{"compound": "Ru", "space_group": "P63/mmc", "system": "F at a vacancy trap site, F next to 3 Ru", "method": "PBEsol on rescaled r2SCAN geometries", "remark": "not checked against measurements", "binding energy of interstitial F to the vacancy (positive if they attract, without zero-point energy) [eV]": 4.53, "binding energy of interstitial F to the vacancy (positive if they attract, with zero-point energy from r2SCAN) [eV]": 4.58}
{"compound": "heavily aluminum-doped 3C-SiC (F-43m) with 0.926% carbon-site substitution (4.5×10²⁰ cm⁻³)", "system": "periodic array of neutral dopants, at the undoped r2SCAN lattice, no spin-orbit coupling", "method": "r²SCAN", "remark": "not checked against measurements", "computed mean energy of the minority-spin impurity band in the gap (above the valence band edge) [eV]": 1.22, "computed bottom of the minority-spin impurity band in the gap (above the valence band edge) [eV]": 1.17, "computed top of the minority-spin impurity band in the gap (above the valence band edge) [eV]": 1.28, "filling of the minority-spin impurity band in the gap [%]": 67, "share on Al of the minority-spin impurity band in the gap [%]": 20, "share on Al's neighbors of the minority-spin impurity band in the gap [%]": 30}
{"compound": "Cu2O(100) surface bearing 5.6 bridging OH groups per nm², representing the native oxide of copper", "system": "reaction O-H* + TiCl4 → O-TiCl3* + HCl, 1.43 nm² cell, gas at 10 Pa", "method": "transition-state theory on r2SCAN+rVV10", "remark": "this method missed its lab check on sticking probabilities; other bonds change too; with estimated vibrations", "log10 of the reverse rate constant in s⁻¹ (250 °C)": 5.4}
{"compound": "gas-phase reaction Ru(PhEt)(C4H6) → Ru(PhEt) + butadiene", "system": "C4H6: butadiene, PhEt: ethylbenzene", "method": "ωB97M-V//PBE0-D3(BJ)", "remark": "not checked against measurements; unsure, as CCSD(T) disagrees", "bond dissociation enthalpy at 298 K [kJ/mol]": 338.7, "Gibbs energy of reaction at 298 K and 1 bar [kJ/mol]": 274, "Gibbs energy of reaction at 500 K and 1 bar [kJ/mol]": 230, "Gibbs energy of reaction at 700 K and 1 bar [kJ/mol]": 187}
{"compound": "w-AlN", "system": "C-for-Al substitution (C_Al), charge 0, spin 1/2, about Cs symmetry, nucleus: Al with 4 N at 1.87 to 1.94 Å, 2.76 Å from the atom with the most spin, mean of 2 alike", "method": "DD-PBE0 on HSE06 geometries", "remark": "the isotropic part lacks core polarization", "isotropic ²⁷Al hyperfine coupling a [MHz]": 16.5, "axial ²⁷Al hyperfine coupling b (A∥ = a + 2b) [MHz]": 1.56}
{"compound": "α-quartz SiO2", "space_group": "P3221", "system": "C on O's site next to interstitial H, in its lowest form at each charge", "method": "DD-r2SCAN", "remark": "not checked against measurements", "relaxation volume (charge 0) [Å³]": 10.9}
{"compound": "gas-phase dissociative ionization e⁻ + InMe2(OSiH3) → InMe2 + SiH3O⁺ (rearranged) + 2 e⁻", "method": "ωB97M-V//ωB97X-D3(BJ)", "remark": "not checked against measurements", "thermochemical threshold energy at 0 K [eV]": 10.42}
{"compound": "Si2N2O", "space_group": "Cmc21", "system": "pair made of a P-for-Si substitution and a B-for-Si substitution (P_Si–B_Si), charge 0", "method": "r²SCAN", "Bader charge of O (one atom 0.6 Å from the defect's centre) [e]": -1.48, "Bader charge of N (mean over 2 atoms 2.4 Å from the defect's centre) [e]": -2.26, "Bader charge of N (one atom 2.6 Å from the defect's centre) [e]": -2.26, "Bader charge of N (mean over 2 atoms 2.8 Å from the defect's centre) [e]": -2.25, "Bader charge of Si (mean over 2 atoms 3.1 Å from the defect's centre) [e]": 3.13, "Bader charge of N (one atom 3.2 Å from the defect's centre) [e]": -2.24}
{"compound": "amorphous In-Ga-Zn oxide (In:Ga:Zn = 1:3:2)", "system": "O atom (bonded to 1 In and 2 Ga; 3.89 Å from the defect) at an O vacancy holding one H (charge -1; as H on metal; the missing O was bonded to 1 In, 1 Ga and 1 Zn; nearest metals Zn at 1.8 Å, In at 2.3 Å, Ga at 2.8 Å, Zn at 3.2 Å and Ga at 3.5 Å)", "method": "HSE06 on r2SCAN geometries", "remark": "such values missed their lab check; a learned potential made the glass; metals trap two of the electrons, and in HSE06 such forms are almost never as stable as charge +1; includes a lasting rearrangement of the glass", "quadrupole coupling C_Q of ¹⁷O [MHz]": 6.01}
{"compound": "PbPt2O4", "space_group": "P-1", "system": "r2SCAN structure, axes a < b < c", "method": "HSE06 + Boltzmann transport with a constant relaxation time", "remark": "the same calculation in r2SCAN missed its lab check on Hall coefficients for a constant mean free path; so anisotropic that a polycrystal's value can lie far from the mean", "ordinary weak-field Hall coefficient at 295 K (negative if electron-like) (averaged over directions) [×10⁻¹⁰ m³/C]": 3.19}
{"compound": "freestanding (101)-oriented HfO2 thin film 8 cation layers thick, cut from the ferroelectric orthorhombic Pca2_1 phase", "system": "polar axis c, with 1 × (O replaced by NH) on each face per 36 Å² cell", "method": "r2SCAN+rVV10", "remark": "not checked against measurements; includes the effect of the field from its faces' net charge; it may have no barrier to the lower form; only metastable", "excess stress per face along the cell's 5.01 Å edge (positive if tensile) [N/m]": -3.39, "excess stress per face perpendicular to the cell's 5.01 Å edge (positive if tensile) [N/m]": 2.18, "magnitude of the shear excess stress per face along the cell's 5.01 Å edge [N/m]": 0.32}
{"compound": "beta-Si3N4", "system": "pair made of O at an interstitial site and H at an interstitial site (O_i–H_i), net spin 1 μB at charge 0 and 0 μB at charge -1, in a metastable form at charge -1", "method": "HISS", "remark": "one charge is never the lowest (negative U); such values missed their lab check", "vertical emission energy if radiative (electron capture at charge 0) [eV]": 3.23, "vertical photoionization energy (electron release from charge -1) [eV]": 6.29, "vertical emission energy if radiative (hole capture at charge -1) [eV]": 0.33, "vertical photoionization energy (hole release from charge 0) [eV]": 3.39}